- Cu3Al4 (C2/m, no. 12), (100) surface plane, film 8.8 angstroms in thickness: PBE electron work function 4.32 eV
- frohbergite (FeTe2), (010) surface plane, film 15.2 angstroms in thickness: LDA (remark: doubtful) electron work function 4.97 eV
- ordered Sn0.5Si0.5O2 (P-421m, no. 113), (001) surface plane, film 11.9 angstroms in thickness: PBE+D3 electron work function 5.07 eV
- NiPd, (110) film, approximately 8 Å thick, {100} in cubic notation, with gold replacing the outermost nickel: PBEsol electron work function 5.36 eV